1. (001) Ga4Ni3 surface (C2/m), 13.7 Å thick: PBEsol electronic density of states near the Fermi level (within about 0.2 eV) 0.500 states/eV per atom
2. HfSTe (P3m1), freestanding sheet, 2 ML: PBE electronic density of states near the Fermi level (within about 0.2 eV) 0.166 states/eV per atom